DFT results

rhombohedral I3Lu (R-3c, rhombohedral) by r²SCAN => net magnetic moment μ 0.00 μ_B/atom
MnPtO4 (P2/m) by r²SCAN => net magnetic moment μ 0.00 μ_B/atom
MgSnSb2 (I-42d) by r²SCAN => mass per unit volume 4.62 g/cm3, formation energy with respect to competing phases 6 meV atom⁻¹, energy of cohesion 2.73 eV per atom
Ca9Hg11O20 (P-1) by r2SCAN0 => electronic dielectric constant 2.94, lowest zone-centre optical mode frequency 3 1/cm, highest Γ-point phonon frequency including LO–TO splitting 758 1/cm
monoclinic Li2MgNb2O8Ta2 (P2/m, monoclinic) by r²SCAN => formation energy -2.65 eV per atom
Cu3GeS4 (I-42m) by r2SCAN+rVV10 => mass per unit volume 4.58 g/cm3, formation energy with respect to competing phases -17 meV atom⁻¹, energy of cohesion 4.03 eV per atom, D(EF) 0.57 per eV per atom
rhombohedral HfN5Sc3Ti (R3m, rhombohedral) by r²SCAN => formation energy -2.10 eV per atom
hexagonal NaNbO2 (P63/mmc, hexagonal) by HSE => calculated E_gap 2.28 eV
monoclinic AcBiInSb (P21/m, monoclinic), (110)-oriented surface by r²SCAN => work function 3.64 eV
trigonal Al2O11Ta6 (P-3m1, trigonal), temperature: 300 by r²SCAN => κL along c at room temperature (r2SCAN-BTE) 17.93 W/mK
orthorhombic K2NiO2 (Immm, orthorhombic) by r2SCAN+U => mass per unit volume 3.85 g/cm3, formation energy with respect to competing phases 29 meV atom⁻¹
triclinic K3O14V5 (P-1, triclinic) by r²SCAN => net magnetic moment μ 0.00 μ_B/atom
NaPbZrVO6 (R3m) by r2SCAN, static, by perturbation theory => maximum static nonlinear optical coefficient d over all directions for parallel polarisations 30.91 pm/V, d_powder(ω = 0) 16.99 pm/V
hexagonal HgLi2 (P6222, hexagonal) by r²SCAN => width of the energy window where the principal components of Re ε differ in sign 0.00 eV, chroma C* 9, CIE 1976 lightness (L*) 91, CIELAB red–green component -2, b* value 8, lowest plasma energy ħω_p over all polarisations 5.18 eV
LiYMgWN4 (Pc) by r²SCAN => net magnetic moment μ 0.00 μ_B/atom
Be5Si2N6 (Pmm2), temperature: 300 by HSE => BTE-calculated κ_latt in the direction of easiest heat flow at room temperature (DFT-HSE06) 131.02 W/mK, average isotopically pure lattice thermal conductivity at room temperature (BTE, HSE06) 96.84 W/mK, proportion of heat-carrying phonon scattering due to 4-phonon interactions at room temperature (Peierls-Boltzmann equation, HSE06 hybrid functional) 2.7 %, mean free path above which phonons carry half of the heat at room temperature (Boltzmann transport, HSE06) 105.1 nm, lattice thermal conductivity along the a axis at room temperature from the Boltzmann transport equation with HSE06 84.59 W/mK, lattice thermal conductivity along the b axis at room temperature from the Boltzmann transport equation with HSE06 131.02 W/mK
rhombohedral HgO2Sr (R-3m, rhombohedral) by r2SCAN+rVV10 => net magnetic moment μ 0.00 μ_B/atom
hexagonal BCaPt2 (P6222, hexagonal) by r2SCAN+rVV10 => volume 16.1 Å3/atom
monoclinic ordered WAs2Te1.5Se0.5 (Pm, monoclinic) by TASK => calculated smallest vertical gap minus fundamental gap at the TASK level 0.32 eV
trigonal F11H4O15Tm15 (P3m1, trigonal) by r²SCAN => bulk modulus B0 135 GPa
tetragonal CV2 (P42/mnm, tetragonal) by r²SCAN => net magnetic moment μ 0.00 μ_B/atom
rhombohedral Cr2O12S3 (R-3, rhombohedral) by r2SCAN+U => net magnetic moment μ 0.00 μ_B/atom
LaMoO3 (Pnma) by r2SCAN+U with independent particles and r2SCAN+U's gap, at long wavelengths => independent-particle birefringence Δn in the long-wavelength limit 0.037, static refractive index in the independent-particle approximation 2.30
tetragonal Ag2AuGe2P6Si3 (I-42m, tetragonal), temperature: 300 by r²SCAN => κL along c at room temperature (r2SCAN-BTE) 0.75 W/mK
cubic HfZn (Pm-3m, cubic) by r²SCAN => volume 17.6 Å3/atom
orthorhombic BeF4Mg (Cmcm, orthorhombic), (110)-oriented surface by r2SCAN+rVV10 => surface energy per unit area 0.72 J m-2
trigonal Al2GaNi2 (P-3m1, trigonal) by GGA-PBEsol => electron-phonon resistivity at 300 K 5.7 micro-ohm cm
fergusonite NbO4Y by HSEsol, of the electrons alone, at long wavelengths => index of refraction 2.075, optical birefringence 0.110
BaBe2S3 (Cmcm) by r²SCAN => net magnetic moment μ 0.00 μ_B/atom
LuHfTaO3 (P-6) by r²SCAN => mass per unit volume 13.02 g/cm3, formation energy with respect to competing phases 539 meV atom⁻¹, energy of cohesion 7.04 eV per atom
HfO2 (I4/m) by PBE0, of the electrons alone, at long wavelengths => optical birefringence 0.174, index of refraction 1.811; vs experimental value: HfO2 (phase not stated): refractive index = 2.08 (at 600 nm, 298 K)
monoclinic O8Ti3Zn2 (C2/m, monoclinic) by r2SCANh => volume 11.0 Å3/atom